orthorhombic YZr2Sn in Cmcm; r2SCAN; principal plasma energy ratio ħω_p,mid/ħω_p,max: 0.71; solar absorption efficiency of a flat surface: 46 %; visible light transmittance of a film 10 nm thick: 23 %; LSPR quality factor −ε′/ε″ (λ = 633 nm): 0.00; reflectance at 633 nm: 50 %; variation of reflectance R with polarisation at 633 nm: 6 points
hexagonal Zr2GeN in P63/mmc; r2SCAN; r2SCAN Fermi-surface spread of the superconducting gap Δk, including any spin-orbit correction: 65 %; clean-limit London penetration depth (r2SCAN, with any spin-orbit correction): 44 nm; ξ_clean (r²SCAN, incl. spin-orbit coupling correction, if any): 165 nm; λep⟨(ħω)²⟩ in r²SCAN, including any correction for spin–orbit coupling: 440 meV²; logarithmic average phonon frequency ω_log in r2SCAN, including any spin-orbit correction: 16.3 meV
HgNO3 in P21; BSE on r2SCAN; nitrogen K-edge XANES linear dichroic signal: 11.44 Mb; E_CBM − E_peak for the first N K-edge XANES peak (BSE): 5.2 eV
scheelite-type BaMoO4 in I41/a; r2SCANh; formation energy per atom: -2.74 eV atom⁻¹; vs expt.: formation enthalpy = -373.8 kcal/mol (298 K)
Zr3Al3C in Fd-3m, (211) surface; r2SCAN; specific surface energy: 1.74 J/m²
CsEr2Cu3Se5 in Cmcm; r2SCAN; calculated density: 6.80 g cm⁻³; E_compound − E_competing phases: 6 meV/atom
trigonal Sr3(SH)4S in P-3m1; r2SCAN+rVV10; average volume per atom: 22.7 A^3/atom
triclinic Ho4Zr3O12 in P-1; r2SCAN+rVV10; B0: 179 GPa
cubic Cu22Si7 in Fm-3m; Meep, on r2SCAN; wire grid polarizer contrast ratio at 365 nm: 32.4 dB; wire-grid transmission for the passed polarisation at 365 nm: 66 %
zinc-blende GeC in F-43m; r2SCAN; G: 162 GPa; Young's modulus: 378 GPa
hexagonal CaHf3N4(0001) surface in P63/mmc; r2SCAN; work function φ: 3.36 eV
monoclinic CdGa4Sb4S in Cm; r2SCAN+rVV10; magnetic moment: 0.00 μB per atom